First-principles data

F_O in a-InGaZnO₄, mean over sites, Fermi level at the conduction band minimum, against ½F₂ and ½O₂ by r2SCAN (remark: a learned potential made the glass; not checked against measurements; some sites trap no further electrons) → formation energy (charge +1) -1.04 eV
CHNH₂ on Mo(321) by optB88-vdW//rev-vdW-DF2 (remark: the same calculation in rev-vdW-DF2 missed its lab check) → formation energy (against CH4(g), NH3(g) and H2(g)) 0.37 eV
Cu(cyclo[CH₂CH₂CHCHCH₂CHCHCH])/Cu(111) by optB88-vdW//rev-vdW-DF2 (remark: the same calculation in rev-vdW-DF2 missed its lab check) → formation energy (against Cu(s), CH4(g) and H2(g)) 8.34 eV
interstitial O in non-crystalline In₂O₃, at a site where it rests at charge 0 as a peroxide ion, with O bonded to In at 2.15 Å, In at 2.40 Å, and O bonded to In at 2.20 Å, In at 2.23 Å, In at 2.26 Å, Fermi level at the conduction band minimum, against ½O2 by HSE06 (remark: a learned potential made the glass; not checked against measurements, and a related check on crystals missed; a single hole may be bound too weakly; one site in one model) → formation energy (charge -1) 1.12 eV
BHN(C(CH3)(NCH3))(CH3) adsorbed on Rh(111) by RPBE//rev-vdW-DF2 (remark: the same calculation in rev-vdW-DF2 missed its lab check; some starts fell apart, so it may be short-lived) → formation energy (against BH3(g), NH3(g), CH4(g) and H2(g)) 3.55 eV
CH₃NHC on Ru(101̄1) by RPBE//rev-vdW-DF2 (remark: the same calculation in rev-vdW-DF2 missed its lab check) → formation energy (against CH4(g), NH3(g) and H2(g)) 2.09 eV
CHC(C)OH on Ir(211) by r²SCAN+rVV10//rev-vdW-DF2 (remark: the same calculation in rev-vdW-DF2 missed its lab check) → formation energy (against CH4(g), H2O(g) and H2(g)) 2.58 eV
substitutional N at the O site in a-InGaZnO with In:Ga:Zn = 2:2:1, Fermi energy at the conduction band edge, ½N₂ and ½O₂ reference states, O site formerly bound to Ga (1.84 Å), Zn (2.02 Å), In (2.09 Å) by r2SCAN (remark: a learned potential made the glass; not checked against measurements, and a related check on crystals missed; a single hole may be bound too weakly; one site in one model) → formation energy (charge 0) 4.48 eV